Q: What does rev-vdW-DF2 give for W₂Al₂SO₇ (Imm2) (remark: doubtful: it includes the strain energy of another functional's geometry)?
A: The E_mix (ref. WAlO₄ and WAlS₄, both Cmmm) is 188.6 meV/atom.

Task: estimate the MEAM (force field) result for L1₁-ordered PtCu (at 9 GPa) (remark: without LO-TO splitting).
Answer: highest phonon wavenumber at q = 0 (without LO–TO splitting) 199 1/cm

Q: What does DFT (r2SCAN) give for V₆WPt (I4/mmm)?
A: The average DOS within approximately ±0.2 eV of the Fermi level is 0.644 states/eV per atom.

Q: What does DFT (r2SCAN) give for CdB₂SiO₆ (R3̄)?
A: The atomic volume is 9.1 Å^3/atom.

Q: What does HSE03 give for MgCdPd₃Si (R3m)?
A: The atomic volume is 16.2 Å^3/atom.

In experiments on CdTe (F-43m), the thermal conductivity is 0.06 W/(cm K) (300 K).
Q: What does DFT-PBEsol give for zinc-blende CdTe (F-43m)?
A: The lattice thermal conductivity (κxx + κyy + κzz)/3 at 300 K is 6.620 W/(m·K) and the average lattice thermal conductivity of the isotopically pure crystal at 300 K is 6.781 W/(m·K).

Task: estimate the DFT-PBEsol result for Mg3Cd3Se2Te4 (P3m1) (-0.5% biaxial strain in the (0001) plane).
Answer: strain energy per atom 0.340 meV/atom and average in-plane stress (tensile positive) -0.349 GPa

Task: estimate the hybrid DFT (HSE06) result for BaMgN₁₂ (F222).
Answer: computed band gap Eg 4.41 eV